Computed values

HSEsol run on orthorhombic AgAs3Si2 [Cmc21, #36] finished: static dielectric constant ε_0 = 13.7
r2SCAN run on triclinic O9Sc2Si3 [P-1, #2] finished: static dielectric constant ε_0 = 9.1
r²SCAN, with HSE06's ε∞ run on alpha-B3GdO6 finished: static dielectric constant ε_0 = 8.9
r2SCAN run on Zn8(NH2)8ClF7 [P1] finished: static dielectric constant ε_0 = 4.6
r2SCAN run on Cs3TaNb2O6F6 [Pc] finished: static dielectric constant ε_0 = 21.7
r²SCAN+U run on monoclinic Mg2O15Ti5Zn3 [Cc, #9] finished: static dielectric constant ε_0 = 28.9
HSE06 run on Ti2PoO6 [Pnma] finished: static dielectric constant ε_0 = 76.8
HSEsol run on Cd2ZnSe2S [Cmc21] finished: static dielectric constant ε_0 = 9.0
r²SCANh run on triclinic As6Mg2SSi3Zn2 [P1, #1] finished: static dielectric constant ε_0 = 10.3
r²SCANh run on orthorhombic CN2Sr [Pnnm, #58] finished: static dielectric constant ε_0 = 7.2
r²SCAN+rVV10 run on tetragonal O15SbV5 [P4/n, #85] finished: static dielectric constant ε_0 = 65.2
r²SCAN+U run on orthorhombic FO2V [Cmcm, #63] finished: static dielectric constant ε_0 = 48.9
r2SCAN run on rhombohedral Ba13La2O48Ti16 [R3m, #160] finished: static dielectric constant ε_0 = 64.1
HSEsol run on AsP4 [Cmc21] finished: static dielectric constant ε_0 = 7.4
HSE06 run on triclinic O13Ti5W [P-1, #2] finished: static dielectric constant ε_0 = 53.9
r²SCANh run on rhombohedral CaS4Sn3 [R3, #146] finished: static dielectric constant ε_0 = 23.7
HSE06 run on monoclinic O8TeTi3 [P2/c, #13] finished: static dielectric constant ε_0 = 76.5
r2SCAN run on Ruddlesden–Popper O7Sr3Ti2 [I4/mmm, #139] finished: static dielectric constant ε_0 = 131.1; vs lab value: static permittivity 57.9 (ceramic, at 2.5 GHz)
HSE06 run on monoclinic O6RuTiY [C2/m, #12] finished: static dielectric constant ε_0 = 30.9
r²SCAN+rVV10 run on rhombohedral AsCdIn3Se4 [R3m, #160] finished: static dielectric constant ε_0 = 9.8
HSE06 run on monoclinic LaN2O4SrTaZr [P21, #4] finished: static dielectric constant ε_0 = 55.9
r2SCAN run on Si31C33 [P3m1] finished: static dielectric constant ε_0 = 9.9
r²SCANh run on trigonal NbNdO6Ti [P3, #143] finished: static dielectric constant ε_0 = 30.2; vs lab value: NbNdO6Ti (Pnma): static permittivity 52 (ceramic, at 4.93 GHz)
r2SCAN run on alpha-AlF3 [R-3c, #167] finished: static dielectric constant ε_0 = 4.8; vs lab value: static permittivity 6